At the r²SCAN level, a neutral Zn vacancy in Zn16S15 (I-43m) (Zn-rich) shows a formation energy E_f of 1.11 eV.

At the HSE06 level, Ge3As4 (P-43m) shows a calculated minimum direct band gap of 0.72 eV, a calculated E_gap with SO coupling of 0.62 eV, a volumetric mass density of 5.27 g/cm³ and an energy above the lowest-energy combination of other phases of 64 meV atom⁻¹.

At the r²SCAN level, a neutral In vacancy in Hf5TaPt6In4Sb2 (C2) (In-rich) shows a formation energy E_f of 3.12 eV.

At the HSE06 level, AsTe3 (P1) shows a calculated bandgap of 0.51 eV.

According to r²SCAN, V2CaCs6O8Te (P-3m1) has a modulus of rigidity of 10 GPa and a Young's modulus of 27 GPa.

At the r²SCAN level, Be13BCl5F24 (Cm) shows an atomic volume of 14.4 Å^3/atom.

At the r²SCAN level, Hf3Pb2C2 (P-6m2) shows an atomic volume of 18.3 Å^3/atom.

At the r2SCAN+rVV10 level, ordered Rb0.5Na0.25Li0.25Sr0.25Ca0.75I3 (C2) shows a calculated bandgap of 4.36 eV.